Calculated properties

vdW-DF2 gives Ti4Ni3Ag5Al4 (P-43m) a N(E) within ~0.4 eV of E_F of 0.614 states/eV per atom and a ΔH_mix relative to TiAg2Al (Fm-3m) and TiNi2Al (Fm-3m) of 55.40 meV/atom.
PET-MAD-S 1.6 (machine-learned potential) predicts that Zr2ZnIn (P4/mmm) has a Hill shear modulus of 29.50 GPa, a VRH Young's modulus of 79.88 GPa, an elastic constant C11 of 120.5 GPa, an elastic constant C12 of 67.32 GPa, an elastic constant C13 of 85.04 GPa and an elastic constant C33 of 104.2 GPa.